DFT results

- CrPd₃Au (C2/c), ferromagnetically ordered: r2SCAN meta-GGA net spin moment 0.76 Bohr magnetons per atom
- Co₇Pd₂ (P-62m): r2SCAN meta-GGA net spin moment 1.54 Bohr magnetons per atom
- PuCo₃ (R-3m): WC (remark: doubtful) net spin moment 0.43 Bohr magnetons per atom
- Sr₄CoAg₃ (R-3m): optB86b-vdW (remark: not the ground state) net spin moment 0.08 Bohr magnetons per atom
- VRuCu2 (P4/mmm): vdW-DF-cx net spin moment 0.03 Bohr magnetons per atom
- CoRh₆Ni (I4/mmm), fixed CoRh₆Pt cell: r2SCAN meta-GGA (remark: doubtful) net spin moment 0.35 Bohr magnetons per atom
- HfMnRhRu (P-42m): DFT (PBEsol) net spin moment 1.05 Bohr magnetons per atom
- GdBi2O4Cl (P4/mmm), -2% biaxial strain in the (001) plane: DFT (PBEsol) net spin moment 0.88 Bohr magnetons per atom
- Hf₂VS₆ (R-3): PBEsol+SOC net spin moment 0.11 Bohr magnetons per atom
- Au2CoSn (Fm-3m): HSEsol (remark: not the ground state; doubtful) net spin moment 0.54 Bohr magnetons per atom
- Mn2Co4AlGe (P4/mmm), -1.5% uniaxial strain along [001]: MVS net spin moment 1.29 Bohr magnetons per atom
- C₁₂H₁₂Br₂Cl₂CuN₂ (P-1): DFT-LDA net spin moment 0.03 Bohr magnetons per atom